Calculated properties

WMo3N4 (P63mc), +1% biaxial strain in the (0001) plane; DFT (LDA); DOS within ~0.4 eV of E_F 0.389 states/eV per atom
K4ZnBiAs (R3m), +1% biaxial strain in the (10-10) plane, other dimensions held; PET-OMAD-S (machine-learned potential) (remark: without LO-TO splitting); ω_max(Γ) 297 1/cm
GaAlIn2O6 (R3, #146), biaxially strained by -3% in the (0001) plane; HSE06@PBE; theoretical direct band gap 3.766 eV
wurtzite AlN (P63mc); GW (G0W0 from PBE); theoretical direct band gap 5.840 eV; vs experiment: band gap = 6.2 eV (wurtzite, 300 K, direct)
NiCuSrF6 (P-31c, #163); PBE+U; ΔE_f -2.78 eV/atom
Ti3ZrGe4Si4 (C2, #5), uniaxial [001] strain of +1%; DFT-PBEsol; cell volume per atom 15.3 Å³ per atom
NaNbO3 (sodium niobate) (Amm2, #38); DFT-PBEsol; low-frequency dielectric constant 216.5; vs experiment: NaNbO3 (perovskite, Pbcm): static permittivity = 350
Ga2S2Te (I41md, #109); revTPSS; ΔE_f -0.58 eV/atom
Sb2Se3 (antimony selenide), sheet; LAK; ionisation energy 5.71 eV
tetragonal perovskite NbSrO3 (I4/mcm, #140); DFT-PBE; DOS within ~0.2 eV of E_F 0.256 states/eV per atom
Nb4C3Si MAX phase, uniaxial [0001] strain of -3%; r2SCAN+rVV10 (remark: doubtful); DOS within ~0.4 eV of E_F 0.330 states/eV per atom
Zn3Cd3C2Se2 (Cmm2, #35); LAK (remark: doubtful: the gap is so narrow that the bands may be crossed or inverted); theoretical band gap 0.11 eV
Pb2MnN2 (I4/mmm); PET-OMat-S (machine-learned potential) (remark: doubtful: it includes the strain energy of another functional's geometry); ΔE_f 0.56 eV/atom
Zn3Hg2CdSe6 (Cm, #8); DFT-PBEsol; average nearest-neighbor distance at the 4-coordinate Se site 2.551 Å
CuAu-ordered GaInSb2, biaxially strained by -0.5% in the (001) plane; PBE+D3(BJ); theoretical band gap 0.00 eV; vs experiment: unstrained Ga0.5In0.5Sb (alloy, F-43m): band gap = 0.34 eV
Ge2SbInTe5 (P3m1, #156), biaxially strained by +1.2% in the (0001) plane; r2SCAN+rVV10; out-of-plane strain ε_⊥ for the (0001) orientation -1.561 %
Ge3Sn (P3m1, #156); DFT-PBE (remark: without LO-TO splitting); ω_max(Γ) 257 1/cm
TiRuO3 (R3c), at 2.5 GPa; DFT-PBEsol; cell volume per atom 9.9 Å³ per atom
1T-HfS2 (P-3m1), -3% biaxial strain in the (0001) plane; PET-OMAD-S+D3(BJ) (machine-learned potential); energy difference ΔE with respect to the unstrained lattice 19.46 meV/atom; average in-plane stress (tensile positive) -5.313 GPa
SnBaO2 (P4mm, #99); optB88-vdW; theoretical band gap 1.01 eV
PbCo3N (Pm-3m, #221); DFT-PBEsol; cell volume per atom 11.5 Å³ per atom
Li2Fe3TeO8 (P63mc), at 1.5 GPa; DFT-PBEsol; net magnetic moment μ 0.86 μB per atom
L12 Ni3Fe (Pm-3m, #221), uniaxial [001] strain of +1%; SevenNet-0 (machine-learned potential); energy difference ΔE with respect to the unstrained lattice 0.318 meV/atom; tension-positive uniaxial stress 0.950 GPa
Y3Si6N11 (P4bm, #100), biaxially strained by -0.5% in the (001) plane; DFT-PBEsol; cell volume per atom 11.8 Å³ per atom